PBE+D3(BJ) run on ordered As₂S₁.₅Te₁.₅ [R3m] (remark: doubtful: the gap is so narrow that the bands may be inverted) finished: hole mass (harmonic mean over directions) = 0.184 m_e
PBE+D3(BJ) run on Zn₃Pb₅O₈ [P4mm] finished: hole mass (harmonic mean over directions) = 0.743 m_e
PBE run on ScInN2 [R-3m] finished: hole mass (harmonic mean over directions) = 0.420 m_e, shear modulus (Hill average) = 100.4 GPa, Young's modulus (Hill average) = 253.8 GPa, elastic constant C11 = 355.8 GPa, elastic constant C12 = 103.6 GPa
rev-vdW-DF2 run on ordered MoS₀.₅Te₁.₅ [P3m1] (remark: doubtful: the gap is so narrow that the bands may be inverted) finished: hole mass (harmonic mean over directions) = 1.251 m_e
PW91 run on Bi2Sb4Te9, sheet finished: hole mass (harmonic mean over directions) = 0.538 m_e
PBE run on YInAlN₃ [P2₁], under +1.2% shear between [100] and [010] finished: hole mass (harmonic mean over directions) = 1.884 m_e, energy relative to the unstrained cell = 0.431 meV/atom, shear stress = 0.786 GPa
PBE run on AuBS₂ [I4̄2d] finished: hole mass (harmonic mean over directions) = 0.665 m_e
PBEsol run on ordered Cd₀.₈Zn₀.₂Te [Cm], -1.5% equibiaxial strain in (001) finished: hole mass (harmonic mean over directions) = 0.150 m_e, energy relative to the unstrained cell = 2.827 meV/atom, mean in-plane stress, positive in tension = -0.879 GPa
PBEsol run on AlBN₂ [R3m], +2% (0001) biaxial strain, out-of-plane dimension fixed (remark: doubtful) finished: hole mass (harmonic mean over directions) = 0.653 m_e
PBEsol run on PbGeBr4 [C2/m] (remark: doubtful) finished: hole mass (harmonic mean over directions) = 1.375 m_e
PBE run on LaIn₂N₃ [P3̄m1] (remark: doubtful: the gap is so narrow that the bands may be inverted) finished: hole mass (harmonic mean over directions) = 0.656 m_e
LDA run on ScBi₂SbSe₆ [R3m] finished: hole mass (harmonic mean over directions) = 0.244 m_e
r2SCAN+rVV10 run on manganese(II) bromide [C2/m], +1.6% (001) biaxial strain, out-of-plane dimension fixed (remark: doubtful) finished: hole mass (harmonic mean over directions) = 1.395 m_e
PBEsol run on Mg2AlGa3O8 [R-3m] finished: hole mass (harmonic mean over directions) = 1.398 m_e
vdW-DF run on magnesium titanate [P4mm] (remark: doubtful) finished: hole mass (harmonic mean over directions) = 1.422 m_e
LDA (VWN) run on NaBaZrTaO₆ [F4̄3m] (remark: doubtful) finished: hole mass (harmonic mean over directions) = 1.466 m_e
PBEsol run on ordered Mg₀.₂₅Zn₀.₇₅O [R3m], uniaxial strain ε = -2% along [11̄00] (remark: doubtful: the differences between the cells may be largely numerical noise or rounding) finished: hole mass (harmonic mean over directions) = 0.558 m_e
PBE+D4 run on InGa3Se2S2 [P3m1], at 1 GPa finished: hole mass (harmonic mean over directions) = 0.269 m_e
r²SCAN run on TiRuO₃ [R3c], at 7.5 GPa finished: hole mass (harmonic mean over directions) = 0.917 m_e
PBEsol run on Cd6Se5Te [R3], +3% uniaxial strain along [0001], other dimensions held finished: hole mass (harmonic mean over directions) = 0.134 m_e, energy relative to the unstrained cell = 5.870 meV/atom, uniaxial stress, positive in tension = 2.338 GPa
r²SCAN run on barium dititanate [C2], -3.6% equibiaxial strain in (100) finished: hole mass (harmonic mean over directions) = 2.112 m_e
GFN1-xTB (tight binding) run on SnGeSi₄N₈ [Pm], -1% equibiaxial strain in (001) finished: hole mass (harmonic mean over directions) = 2.485 m_e, energy relative to the unstrained cell = 2.174 meV/atom, mean in-plane stress, positive in tension = -2.999 GPa
PBE+D3(BJ) run on SnCdO₂ [P4mm], fixed SnZnO₂ cell finished: hole mass (harmonic mean over directions) = 0.831 m_e
r²SCAN run on zinc oxide [P4₂/mnm] finished: hole mass (harmonic mean over directions) = 0.529 m_e, melting point = 1946 K; vs experiment: ZnO (hexagonal): melting point 1975 °C (ceramic, approximate value); ZnO (wurtzite, P63mc): hole mass 0.59 m_e
LDA run on Sr3W2O9 [R-3c] finished: hole mass (harmonic mean over directions) = 2.323 m_e
LDA run on ReSSe [P1̄], +1% equibiaxial strain in (001) finished: hole mass (harmonic mean over directions) = 0.711 m_e
MS2 run on TiO2-II [Pbcn] finished: hole mass (harmonic mean over directions) = 1.474 m_e; vs experiment: TiO2 (anatase, I41/amd): hole mass 0.8 m_e
PBE run on Li5PS4Cl2 [Amm2] finished: hole mass (harmonic mean over directions) = 1.471 m_e
PBEsol run on Ga6AlAs7 [R3m], +1.5% uniaxial strain along [1-100] finished: hole mass (harmonic mean over directions) = 0.076 m_e, energy relative to the unstrained cell = 1.671 meV/atom, uniaxial stress, positive in tension = 1.650 GPa
PBE+D3(BJ) run on chalcostibite copper antimony disulfide [Pnma], +0.8% equibiaxial strain in (001) finished: hole mass (harmonic mean over directions) = 2.947 m_e
LDA run on K₂SbNbO₆ [Pmm2], -1% equibiaxial strain in (100) finished: hole mass (harmonic mean over directions) = 1.181 m_e
LDA run on MgHgSeTe [R3m] finished: hole mass (harmonic mean over directions) = 0.100 m_e